r2SCAN+rVV10//rev-vdW-DF2 run on CoSi(100) (Co/Si termination) with a cyclopentadienyl adlayer, cell cross-section 1.56 nm^2 (remark: not checked against measurements; the slab's lower magnetic state isn't used) finished: E_f per adsorbate at 0.6 nm⁻² (average, referenced to CH4(g) and H2(g)) = 5.43 eV, E_f per adsorbate at 1.3 nm⁻² (average, referenced to CH4(g) and H2(g)) = 5.41 eV, E_f per adsorbate at 1.9 nm⁻² (average, referenced to CH4(g) and H2(g)) = 5.44 eV, E_f per adsorbate at 2.6 nm⁻² (average, referenced to CH4(g) and H2(g)) = 5.46 eV, E_f per adsorbate at 3.8 nm⁻² (average, referenced to CH4(g) and H2(g)) = 5.99 eV, E_f per adsorbate at 4.5 nm⁻² (average, referenced to CH4(g) and H2(g)) = 6.28 eV
LC-ωPBE-D3(BJ)/SMD//B3LYP-D4 run on aqueous-phase, H2PO4⁻-mediated Si–N hydrolysis of the SiN_x cluster model Si(NHSiH3)2F-NHSiH3, 3 extra explicit H2O, [etchant] = 1 M, associative pathway (remark: this method missed its lab check) finished: reactant-complex free energy at 25 °C, referenced to the free reactants = 27.1 kJ mol⁻¹, first transition-state free energy referenced to the reactants at infinite separation (silicon–oxygen bond formation, 25 °C) = 43.1 kJ mol⁻¹, free energy of intermediate 1 (adduct) at 25 °C with respect to the separated reactants = 32.3 kJ mol⁻¹, relative free energy of the second transition structure (H transfer) at 25 °C, with the sum of the isolated reactants set to zero = 38.8 kJ mol⁻¹, ΔG of the second intermediate vs. separated reactants (adduct, 25 °C) = 35.7 kJ mol⁻¹, free energy of the third activated complex (H transfer) relative to the sum of the individual reactant free energies at 25 °C = 39.9 kJ mol⁻¹
TASK on r2SCAN geometries run on B-doped SiGe (F-43m, 7.3×10²⁰ cm⁻³, 3.12% of Ge sites substituted), ordered-alloy model without spin-orbit coupling, periodic arrangement of neutral dopant atoms, undoped bulk r2SCAN cell dimensions (remark: not checked against measurements) finished: VBM position above EF = 0.322 eV, E_CBM − EF = 1.401 eV
HSE06 on r2SCAN geometries run on amorphous In-Ga mixed oxide with a molar In-to-Ga ratio of 2:1, In atom (neighbours O at 2.07, 2.13, 2.19, 2.20 and 2.25 Å; H at 1.85 Å; nearest metal In at 3.13 Å; 1.85 Å from the defect) at interstitial H (charge -1; as H on metal; nearest metals In at 1.9 Å, Ga at 2.4 Å, In at 2.6 Å, Ga at 2.9 Å and In at 3.0 Å) (remark: such values missed their lab check, which had only other elements; a learned potential made the glass; usually not the lowest form at this charge) finished: QCC C_Q for In-115 = -127 MHz, EFG asymmetry parameter η = 0.52
r2SCAN+rVV10 run on 180° DW parallel to (10-10) in R3c LiTaO3, X wall, +1% biaxial strain perpendicular to the polar axis (remark: not checked against measurements) finished: polarization difference across the domain wall = 116.9 μC/cm², expansion normal to the domain wall = 1 pm, largest Bloch-like polar displacement in the wall = 0.000 Å
rev-vdW-DF2 run on Mo(NH)(CO)4 adsorbed on Mo/N-terminated β-Mo2N(001) (remark: some starts fell apart, so it may be short-lived) finished: q_Bader(ads) = -2.47 e, work-function difference between the surface with and without the adsorbate, one adsorbate per 1.62 nm² = 0.60 eV, highest harmonic vibrational frequency of the adsorbate = 3359 cm⁻¹
PBE0-D3(BJ)//ωB97X-D3(BJ) run on MoO2F2 + SiH2Cl2 → MoO2(SiHCl2)F + HF (silylation, gas phase) (remark: not checked against measurements) finished: ΔH‡ (298 K, singlet path, vs. separated reactants) = 157.2 kJ mol⁻¹
DD-r2SCAN run on sapphire (Al2O3), interstitial Ru, μ_tot(q = +4) = 2 μB, μ_tot(q = +3) = 1 μB (remark: the same atoms are lower as another defect; it has rearranged away from the named sites; an unsure charge correction; such barriers missed their lab check, and real ones can be far lower) finished: classical hole capture barrier at charge +3 from the configuration coordinate diagram = 0.16 eV, ΔEb for h⁺ capture (Marcus), initial charge state +3 = 0.14 eV
rev-vdW-DF2 run on step in which adsorbed CH3CH and adsorbed O react to give adsorbed CH2CH and adsorbed OH on Mo(110) finished: C-H separation at the saddle point for the dissociating bond = 1.52 Å, d(H–O) at the transition state for the incipient bond = 1.22 Å, rigid-slab imaginary frequency at the first-order saddle point, given as a positive number = 1350 cm⁻¹, net adsorbate charge at the transition state from Bader analysis = -1.64 e, zero-point vibrational energy correction to the forward reaction barrier = -0.10 eV
r2SCAN+rVV10 run on amorphous HfO2 with 6.7 OH per nm², HCOOH adsorbed, 1.19 nm² cell (remark: one patch of a glass that a learned potential made) finished: minimum interatomic distance between O of the adsorbed molecule and Hf of the substrate surface = 2.35 Å, minimum interatomic distance between H of the adsorbed molecule and O of the substrate surface = 1.43 Å, maximum O-H bond strain in the molecule on adsorption = 9 %, Bader charge of the adsorbate = -0.05 e
RPBE on rescaled r2SCAN geometries run on RhAl intermetallic in Pm-3m, unsupported nanowire of diameter 0.44 nm with its axis along [111], made, 6 atoms per unit cell, composition Al3Rh3 (remark: not checked against measurements) finished: energy ΔE above the bulk crystalline phase (T = 0 K) = 1.572 eV atom⁻¹, energy relative to bulk, normalised to the nominal surface area (T = 0 K) = 2.05 J m-2
ωB97M-V//ωB97X-D3(BJ) run on gas-phase dissociation BCl2(NEtMe) → BCl(NEtMe) + Cl (remark: not checked against measurements) finished: bond dissociation energy at 0 K = 5.26 eV